DFT (r2SCAN) gives monoclinic C$_{14}$H$_{10}$Br$_{2}$ [P2$_{1}$/c, No. 14] (under an applied pressure of 1 GPa) an electron effective mass m* of 2.70 m_e.
SCAN gives hexagonal BaSe [P6$_{3}$/mmc, No. 194] an electron effective mass m* of 0.53 m_e.
rMGGAC predicts that AgAlO2 [P63/mmc] (+1.2% shear strain between [11-20] and [1-100]) has an electron effective mass m* of 0.53 m_e.
SCAN+rVV10 predicts that scheelite-type ScVO$_{4}$ [I4$_{1}$/a, No. 88] (remark: doubtful) has an electron effective mass m* of 3.48 m_e.
mBJ gives InAl4PSb4 [I-4] an electron effective mass m* of 0.32 m_e.
DFT-PBEsol gives tetragonal CuPS$_{3}$ [P4$_{2}$/mnm, No. 136] (under an applied pressure of 4 GPa) (remark: doubtful: the result may have an error that comes from the set-up or the analysis) an electron effective mass m* of 0.97 m_e.
rev-vdW-DF2 predicts that orthorhombic CO$_{2}$ [Pbcn, No. 60] (under an applied pressure of 1 GPa) has an electron effective mass m* of 0.74 m_e.
DFT (r2SCAN) predicts that Li2Al2SeTe3 [C2] has an electron effective mass m* of 0.37 m_e.
DFT (LDA) gives monoclinic C$_{8}$H$_{10}$Se$_{4}$ [P2$_{1}$, No. 4] an electron effective mass m* of 3.81 m_e.
DFT-PBEsol gives cubic perovskite KMnCl$_{3}$ (under an applied pressure of 1 GPa) (remark: doubtful) an electron effective mass m* of 2.56 m_e.
MGGAC gives monoclinic C$_{4}$Te$_{6}$ [P2$_{1}$/c, No. 14] an electron effective mass m* of 0.74 m_e.
HLE16 gives monoclinic C$_{3}$IN [P2$_{1}$/m, No. 11] (under an applied pressure of 3 GPa) an electron effective mass m* of 1.03 m_e.
hybrid DFT (HSE06) predicts that tetragonal Ba$_{4}$Hf$_{3}$Se$_{10}$ [I4/mmm, No. 139] has an electron effective mass m* of 0.24 m_e.
r²SCAN+rVV10 predicts that Sr2TaNbN2O4 [P4cc] (at 7.5 GPa) has an electron effective mass m* of 0.55 m_e.
DFT (r2SCAN) gives tetragonal RuIn$_{3}$ [P4$_{2}$/mnm, No. 136] an electron effective mass m* of 0.75 m_e.
TPSS gives HgMoO4 [P2/c] an electron effective mass m* of 0.90 m_e.